[r2SCAN+rVV10] (110)-oriented In2AlSb3 surface (#119): specific surface energy = 0.75 J m⁻²
[the RPA on formation and cohesion (on r2SCAN's orbitals)] Sr3Au8 (Immm): formation energy in the random phase approximation = -0.56 eV per atom, RPA atomization energy per atom = 3.37 eV per atom
[r2SCAN+U] CuFeO3 (R-3): magnetization M = 0.60 μB/atom
[DFT-r2SCAN] Hf4NiSi (P4/mcc): density = 12.16 g/cc, energy above the lowest-energy combination of other phases = 40 meV/atom, atomization energy per atom = 6.32 eV per atom, DOS(E_F) = 0.73 per eV per atom
[DFT-r2SCAN] FeNi9Ga2 (P4/mmm): modulus of elasticity in shear = 99 GPa, tensile modulus = 256 GPa
[DFT-r2SCAN] Li3ScCl6 (#5): volume = 20.8 Å3/atom
[DFT-r2SCAN] YReFe11 (Imm2): density = 8.53 g/cc, energy above the lowest-energy combination of other phases = 67 meV/atom, atomization energy per atom = 4.81 eV per atom, DOS(E_F) = 0.57 per eV per atom
[DFT-r2SCAN] Hf3BN2 (#71): modulus of elasticity in shear = 181 GPa, tensile modulus = 434 GPa
[DFT-r2SCAN] Cr8Rh (#139): volume = 13.2 Å3/atom
[G0W0 from r2SCAN (with r2SCAN's spin-orbit coupling added)] MgZrO3 (#161): smallest direct bandgap in single-shot GW (G₀W₀) with spin–orbit effects = 7.28 eV, theoretical energy of the minimum direct gap above E_g in G₀W₀ with SO coupling = 0.02 eV
[DFT-r2SCAN] (001)-oriented Fe7Al12 surface (#2): specific surface energy = 1.83 J m⁻²
[DFT-r2SCAN] (100)-oriented cubic CoZrF6 surface (#225) (remark: may be polar): specific surface energy = 1.14 J m⁻²
[r2SCANh] Pb3GeO5 (#4): formation energy from the elements = -1.46 eV per atom
[DFT-r2SCAN] Be2GeSiN4 (I-4): theoretical band gap E_g = 4.05 eV
[r2SCAN with spin-orbit coupling] ScAsTe (#62): E_inv (r2SCAN, negative for inverted bands) = 0.35 eV
[DFT-r2SCAN] full-Heusler Co2MnSi: bulk modulus = 238 GPa